Computed values

Task: estimate the LDA+U+SOC result for trigonal InPd6YGd [P3m1, trigonal] (remark: doubtful: it includes the strain energy of another functional's geometry).
Answer: energy relative to the composition-weighted average of Gd2Pd6In and Y2Pd6In in their P-3m1 forms -0.085 meV atom⁻¹